AlInGa2O6 [P-3m1], +1.5% biaxial (10-10) strain at constant perpendicular cell length by PBE → energy relative to the unstrained cell 5.550 meV/atom, mean in-plane stress, positive in tension 5.479 GPa